Task: estimate the PET-OMat-S (machine-learned potential) result for a P dopant on a Si site (site 2 of 4) in trigonal C3MoSi2 in P3m1 (on 1 of 16 sublattice sites).
Answer: substitution energy 0.3 eV

Task: estimate the HSE06@PBE result for a nanosheet of rhombohedral BiSbSeTe2 in R3m (3 monolayers).
Answer: calculated minimum direct band gap 0.486 eV

Q: What does r²SCAN+rVV10 give for the (11-20) surface of rhombohedral CoNi in R-3m (6.1 Å thick layer) (remark: doubtful: it includes the strain energy of another functional's geometry)?
A: The surface energy γ is 2.8 J/m2.

Task: estimate the rev-vdW-DF2 result for monoclinic MoO6W in Pm.
Answer: calculated widest DOS gap near the Fermi level EF 1.364 eV and calculated gap between the highest occupied and lowest unoccupied levels 1.364 eV